Simulation summary

Calculations on AgCl6ReTl in P-31c with r2SCAN+rVV10 yield an energy above the convex hull of 65 meV atom⁻¹, a cohesive energy of 3.30 eV atom⁻¹, a ρ of 4.66 g/cm³ and a formation energy per atom including spin-orbit coupling of -0.899 eV atom⁻¹.
Calculations on Ba2CrS6U in C2/m with r2SCAN shifted to the HSE06 gap yield a calculated absorption onset relative to the band gap of 0.37 eV, a threshold energy for direct absorption of 10 per micrometer of 2.28 eV, a direct-transition absorption coefficient α(589 nm) of 3.3 per μm and a maximum theoretical PV efficiency for a 0.5-micrometer-thick absorber (direct absorption only) of 17.8 %.